Calculated properties

Al (Fm-3m), cleavage through a sheet of Sb on Al sites in the (111) plane, 3.63 Sb per nm² or 1 per 4 primitive cells of the plane, neutral cell, cut between atomic planes 2.30 Å apart; DFT-r2SCAN (remark: this method missed its lab check); change in the relaxed work of separation per Sb atom (its segregation energy from the crystal to the new surface, negative if it embrittles): -1.50 eV; relative change in the relaxed work of separation (from the pure crystal's): -46.1 %
amorphous Ga-Zn-O with Ga:Zn = 1:1, O atom (neighbours Ga at 1.89 Å (which has 4 O), Zn at 2.02 Å (3 O), Ga at 2.04 Å (4 O), Zn at 2.19 Å (4 O); 2.15 Å from the defect) at an O vacancy (charge +1; the missing O was bonded to 1 Ga and 2 Zn; nearest metals Ga at 1.6 Å, Zn at 1.9 Å, Zn at 1.9 Å, Zn at 3.4 Å and Zn at 3.5 Å); DFT-r2SCAN (remark: not checked against measurements; a learned potential made the glass; this form is never the stable one in HSE06); isotropic ¹⁷O hyperfine coupling: -75.8 MHz; principal ¹⁷O hyperfine value (smallest in size): -67.1 MHz; principal ¹⁷O hyperfine value (middle in size): -67.4 MHz; principal ¹⁷O hyperfine value (largest in size): -92.8 MHz
Si dangling bond (backed by one Ge, one O and one Si) with B in place of the Si near the interface of HfO2/SiO2 on Si0.75Ge0.25(001) strained to Si, d = 0.6 Å into Si0.75Ge0.25, measured from interface 1 (SiO2 on the upper (001) face of Si0.75Ge0.25); HISS (remark: one site in one model; not checked against measurements); passivation reaction energy (negative if exothermic) exchanging atoms with α-rhombohedral B and Si (Fermi level at mid-gap of Si0.75Ge0.25): -0.33 eV
hexagonal ZnS (P6_3mc), (0001) extrinsic stacking fault, with a periodicity of 53 Å; HSE06 on r2SCAN geometries (remark: a shift away from the gap comes only from the repetition); theoretical band gap narrowing: 0.018 eV; valence band edge relative to the perfect crystal's: -0.001 eV; conduction band edge relative to the perfect crystal's: -0.020 eV
H diffusion along the Σ9 (221)[1-10] symmetric tilt grain boundary in fcc Rh; DFT-PBEsol (remark: the same calculation in r2SCAN missed its lab check); activation energy including any defect formation (along [1-10]): 0.11 eV; activation energy including any defect formation (along [11-4]): 0.68 eV; activation energy in the easiest direction minus the bulk's: -0.38 eV; activation energy in the easiest direction minus the bulk's, plus the segregation energy: -0.72 eV
amorphous MoO3 with 4.1 OH/nm² (model of the native oxide on Mo), reaction C3H9OSi* + H* → C3H10OSi at a full inhibitor layer of (dimethylamino)trimethylsilane (bound by SiMe3(NMe2) + H* → SiC3H9* + C2H7N; 2.7 per nm²), lateral cell area: 1.46 nm²; ωB97M-V//r2SCAN+rVV10 (remark: r2SCAN+rVV10 missed its lab check on layers' densities and losses; one patch of a glass that a learned potential made); reaction energy (to the adsorbed products): 0.56 eV; reaction energy (to the separated products): 1.19 eV; desorption energy of the gaseous product: 0.63 eV
a free-standing (111) film of 3 cation layers cut from monoclinic (P21/c) Hf0.5Zr0.5O2, Hf and Zr in alternate planes, bare; r2SCAN+rVV10 (remark: not checked against measurements); mean cation Bader charge in cation layer 1 (counted from the surface, mean of both faces): 2.62 e; mean cation Bader charge in cation layer 2 (counted from the surface, mean of both faces): 2.66 e
AlN, vacancy on the Al sublattice (VAl), total spin moment of 2 μB in the +1 charge state and 3 μB in the 0 charge state; DD-r2SCAN (remark: may be a broken-symmetry spin state; such values missed their lab check); relaxation energy (charge +1, from the geometry of charge 0): 0.64 eV; Huang Rhys factor (charge +1, from the geometry of charge 0): 9.2; effective phonon energy (charge +1, along the +1/0 configuration coordinate): 59 meV; relaxation energy (charge 0, from the geometry of charge +1): 0.50 eV; Huang Rhys factor (charge 0, from the geometry of charge +1): 7.3; effective phonon energy (charge 0, along the +1/0 configuration coordinate): 54 meV